First-principles data

[r2SCAN shifted to the HSE06 gap] SrZn2As2 in I4/mmm: theoretical energy difference ΔE (absorption onset minus band gap) = 0.71 eV, direct absorption onset at α = 10 μm⁻¹ = 2.48 eV, linear absorption coefficient (direct transitions, 589 nm) = 5.8 per μm, ideal solar cell efficiency for a 0.5 μm thick absorber with direct absorption only = 12.9 %
[r2SCAN+rVV10 shifted to the HSE06 gap] Gd2Cl3 in C2/m: theoretical energy difference ΔE (absorption onset minus band gap) = 0.14 eV, direct absorption onset at α = 10 μm⁻¹ = 1.58 eV, linear absorption coefficient (direct transitions, 589 nm) = 15 per μm, ideal solar cell efficiency for a 0.5 μm thick absorber with direct absorption only = 27.3 %
[r2SCAN+rVV10 shifted to the HSE06 gap] C40H28MnN2O6 in P-1: theoretical energy difference ΔE (absorption onset minus band gap) = 0.86 eV, direct absorption onset at α = 10 μm⁻¹ = 3.21 eV, linear absorption coefficient (direct transitions, 589 nm) = 0.00 per μm, ideal solar cell efficiency for a 0.5 μm thick absorber with direct absorption only = 7.3 %
[r2SCAN shifted to the HSE06 gap] NaCuZrSe2S in Cmcm: theoretical energy difference ΔE (absorption onset minus band gap) = 0.13 eV, direct absorption onset at α = 10 μm⁻¹ = 2.20 eV, linear absorption coefficient (direct transitions, 589 nm) = 8.3 per μm, ideal solar cell efficiency for a 0.5 μm thick absorber with direct absorption only = 28.6 %
[r2SCAN+U shifted to the HSE06 gap] Sr2NiV11O22 in Pm: theoretical energy difference ΔE (absorption onset minus band gap) = 0.06 eV, direct absorption onset at α = 10 μm⁻¹ = 1.72 eV, linear absorption coefficient (direct transitions, 589 nm) = 16 per μm, ideal solar cell efficiency for a 0.5 μm thick absorber with direct absorption only = 30.2 %
[r2SCAN shifted to the HSE06 gap] TlVPS5 in C2/m: theoretical energy difference ΔE (absorption onset minus band gap) = 0.11 eV, direct absorption onset at α = 10 μm⁻¹ = 2.53 eV, linear absorption coefficient (direct transitions, 589 nm) = 2.2 per μm, ideal solar cell efficiency for a 0.5 μm thick absorber with direct absorption only = 28.5 %
[r2SCAN shifted to the HSE06 gap] BaCuSeF in P4/nmm: theoretical energy difference ΔE (absorption onset minus band gap) = 0.28 eV, direct absorption onset at α = 10 μm⁻¹ = 3.37 eV, linear absorption coefficient (direct transitions, 589 nm) = 0.00 per μm, ideal solar cell efficiency for a 0.5 μm thick absorber with direct absorption only = 7.0 %
[r2SCAN shifted to the HSE06 gap] Li4Ca2ThAs4 in Immm: theoretical energy difference ΔE (absorption onset minus band gap) = 0.40 eV, direct absorption onset at α = 10 μm⁻¹ = 2.10 eV, linear absorption coefficient (direct transitions, 589 nm) = 10 per μm, ideal solar cell efficiency for a 0.5 μm thick absorber with direct absorption only = 14.1 %
[r2SCAN+rVV10 shifted to the HSE06 gap] Tl2PdI2Br4 in C2/m: theoretical energy difference ΔE (absorption onset minus band gap) = 0.54 eV, direct absorption onset at α = 10 μm⁻¹ = 1.43 eV, linear absorption coefficient (direct transitions, 589 nm) = 66 per μm, ideal solar cell efficiency for a 0.5 μm thick absorber with direct absorption only = 14.9 %
[r2SCAN shifted to the HSE06 gap] AgHg3F7 in C2/m: theoretical energy difference ΔE (absorption onset minus band gap) = 0.71 eV, direct absorption onset at α = 10 μm⁻¹ = 4.72 eV, linear absorption coefficient (direct transitions, 589 nm) = 0.74 per μm, ideal solar cell efficiency for a 0.5 μm thick absorber with direct absorption only = 14.5 %
[r2SCAN shifted to the HSE06 gap] SrU2S5 in P2_1/c: theoretical energy difference ΔE (absorption onset minus band gap) = 0.00 eV, direct absorption onset at α = 10 μm⁻¹ = 1.68 eV, linear absorption coefficient (direct transitions, 589 nm) = 15 per μm, ideal solar cell efficiency for a 0.5 μm thick absorber with direct absorption only = 29.5 %
[r2SCAN+rVV10 shifted to the HSE06 gap] BaSe2S in P-421m: theoretical energy difference ΔE (absorption onset minus band gap) = 0.29 eV, direct absorption onset at α = 10 μm⁻¹ = 3.11 eV, linear absorption coefficient (direct transitions, 589 nm) = 0.27 per μm, ideal solar cell efficiency for a 0.5 μm thick absorber with direct absorption only = 15.8 %
[r2SCAN+rVV10 shifted to the HSE06 gap] BaSb2S4 in P2_1/c: theoretical energy difference ΔE (absorption onset minus band gap) = 0.15 eV, direct absorption onset at α = 10 μm⁻¹ = 2.71 eV, linear absorption coefficient (direct transitions, 589 nm) = 0.00 per μm, ideal solar cell efficiency for a 0.5 μm thick absorber with direct absorption only = 14.7 %
[r2SCAN+U shifted to the HSE06 gap] Mg2MnSbO6 in P2_1/m: theoretical energy difference ΔE (absorption onset minus band gap) = 0.54 eV, direct absorption onset at α = 10 μm⁻¹ = 3.96 eV, linear absorption coefficient (direct transitions, 589 nm) = 0.00 per μm, ideal solar cell efficiency for a 0.5 μm thick absorber with direct absorption only = 3.4 %
[r2SCAN+rVV10 shifted to the HSE06 gap] HgCd2Te2Se in Cmc2_1: theoretical energy difference ΔE (absorption onset minus band gap) = 0.07 eV, direct absorption onset at α = 10 μm⁻¹ = 2.46 eV, linear absorption coefficient (direct transitions, 589 nm) = 7.5 per μm, ideal solar cell efficiency for a 0.5 μm thick absorber with direct absorption only = 29.4 %
[r2SCAN shifted to the HSE06 gap with spin–orbit coupling] Ba5Bi3F in I4/mcm: theoretical energy difference ΔE (absorption onset minus band gap) = 0.12 eV, direct absorption onset at α = 10 μm⁻¹ = 1.23 eV, linear absorption coefficient (direct transitions, 589 nm) = 32 per μm, ideal solar cell efficiency for a 0.5 μm thick absorber with direct absorption only = 16.5 %
[r2SCAN shifted to the HSE06 gap] LaGeN2 in C2/c: theoretical energy difference ΔE (absorption onset minus band gap) = 0.12 eV, direct absorption onset at α = 10 μm⁻¹ = 3.01 eV, linear absorption coefficient (direct transitions, 589 nm) = 0.00 per μm, ideal solar cell efficiency for a 0.5 μm thick absorber with direct absorption only = 16.0 %
[r2SCAN+rVV10 shifted to the HSE06 gap] Rb2RuCl2F4 in C2/m: theoretical energy difference ΔE (absorption onset minus band gap) = 0.08 eV, direct absorption onset at α = 10 μm⁻¹ = 4.41 eV, linear absorption coefficient (direct transitions, 589 nm) = 0.00 per μm, ideal solar cell efficiency for a 0.5 μm thick absorber with direct absorption only = 6.1 %
[r2SCAN+rVV10 shifted to the HSE06 gap] TlIn2Br3 in P2_1/m: theoretical energy difference ΔE (absorption onset minus band gap) = 0.20 eV, direct absorption onset at α = 10 μm⁻¹ = 2.76 eV, linear absorption coefficient (direct transitions, 589 nm) = 0.00 per μm, ideal solar cell efficiency for a 0.5 μm thick absorber with direct absorption only = 14.8 %
[r2SCAN+rVV10 shifted to the HSE06 gap] AgTcH2F8 in P-1: theoretical energy difference ΔE (absorption onset minus band gap) = 0.37 eV, direct absorption onset at α = 10 μm⁻¹ = 2.13 eV, linear absorption coefficient (direct transitions, 589 nm) = 3.5 per μm, ideal solar cell efficiency for a 0.5 μm thick absorber with direct absorption only = 14.4 %
[r2SCAN shifted to the HSE06 gap] MgZnMo2N4 in P-3m1: theoretical energy difference ΔE (absorption onset minus band gap) = 1.28 eV, direct absorption onset at α = 10 μm⁻¹ = 2.86 eV, linear absorption coefficient (direct transitions, 589 nm) = 0.00 per μm, ideal solar cell efficiency for a 0.5 μm thick absorber with direct absorption only = 4.3 %
[r2SCAN+rVV10 shifted to the HSE06 gap] In2Se3 in Cc: theoretical energy difference ΔE (absorption onset minus band gap) = 0.15 eV, direct absorption onset at α = 10 μm⁻¹ = 2.70 eV, linear absorption coefficient (direct transitions, 589 nm) = 3.9 per μm, ideal solar cell efficiency for a 0.5 μm thick absorber with direct absorption only = 27.4 %
[r2SCAN+rVV10 shifted to the HSE06 gap] K2Ca2US6 in C2/m: theoretical energy difference ΔE (absorption onset minus band gap) = 0.40 eV, direct absorption onset at α = 10 μm⁻¹ = 3.00 eV, linear absorption coefficient (direct transitions, 589 nm) = 0.00 per μm, ideal solar cell efficiency for a 0.5 μm thick absorber with direct absorption only = 7.5 %
[r2SCAN+rVV10 shifted to the HSE06 gap] Rb2Li2PaTe4 in C2/m: theoretical energy difference ΔE (absorption onset minus band gap) = 1.04 eV, direct absorption onset at α = 10 μm⁻¹ = 3.57 eV, linear absorption coefficient (direct transitions, 589 nm) = 0.00 per μm, ideal solar cell efficiency for a 0.5 μm thick absorber with direct absorption only = 5.5 %
[r2SCAN+rVV10 shifted to the HSE06 gap] Ba2GeTe2F2 in P-4m2: theoretical energy difference ΔE (absorption onset minus band gap) = 0.65 eV, direct absorption onset at α = 10 μm⁻¹ = 2.21 eV, linear absorption coefficient (direct transitions, 589 nm) = 5.9 per μm, ideal solar cell efficiency for a 0.5 μm thick absorber with direct absorption only = 15.3 %
[r2SCAN+rVV10 shifted to the HSE06 gap] GeAs4Te7 in P-3m1: theoretical energy difference ΔE (absorption onset minus band gap) = 0.10 eV, direct absorption onset at α = 10 μm⁻¹ = 0.78 eV, linear absorption coefficient (direct transitions, 589 nm) = 140 per μm, ideal solar cell efficiency for a 0.5 μm thick absorber with direct absorption only = 14.5 %
[r2SCAN shifted to the HSE06 gap with spin–orbit coupling] SrBiAlS4 in P2_1/m: theoretical energy difference ΔE (absorption onset minus band gap) = 0.08 eV, direct absorption onset at α = 10 μm⁻¹ = 2.46 eV, linear absorption coefficient (direct transitions, 589 nm) = 0.00 per μm, ideal solar cell efficiency for a 0.5 μm thick absorber with direct absorption only = 15.9 %
[r2SCAN shifted to the HSE06 gap] AgCuPO4 in I-4: theoretical energy difference ΔE (absorption onset minus band gap) = 0.03 eV, direct absorption onset at α = 10 μm⁻¹ = 2.79 eV, linear absorption coefficient (direct transitions, 589 nm) = 0.00 per μm, ideal solar cell efficiency for a 0.5 μm thick absorber with direct absorption only = 8.2 %
[r2SCAN shifted to the HSE06 gap] CaCuF6 in P-1: theoretical energy difference ΔE (absorption onset minus band gap) = 0.07 eV, direct absorption onset at α = 10 μm⁻¹ = 2.77 eV, linear absorption coefficient (direct transitions, 589 nm) = 0.00 per μm, ideal solar cell efficiency for a 0.5 μm thick absorber with direct absorption only = 11.2 %
[r2SCAN shifted to the HSE06 gap] Ag3Sc3ZrS8 in R-3m: theoretical energy difference ΔE (absorption onset minus band gap) = 0.35 eV, direct absorption onset at α = 10 μm⁻¹ = 2.89 eV, linear absorption coefficient (direct transitions, 589 nm) = 0.00 per μm, ideal solar cell efficiency for a 0.5 μm thick absorber with direct absorption only = 11.0 %
[r2SCAN shifted to the HSE06 gap] LuCrOS2 in C2/m: theoretical energy difference ΔE (absorption onset minus band gap) = 0.83 eV, direct absorption onset at α = 10 μm⁻¹ = 2.59 eV, linear absorption coefficient (direct transitions, 589 nm) = 0.066 per μm, ideal solar cell efficiency for a 0.5 μm thick absorber with direct absorption only = 10.5 %
[r2SCAN shifted to the HSE06 gap] BaPt2S4 in P2_1/m: theoretical energy difference ΔE (absorption onset minus band gap) = 0.18 eV, direct absorption onset at α = 10 μm⁻¹ = 2.85 eV, linear absorption coefficient (direct transitions, 589 nm) = 0.00 per μm, ideal solar cell efficiency for a 0.5 μm thick absorber with direct absorption only = 14.5 %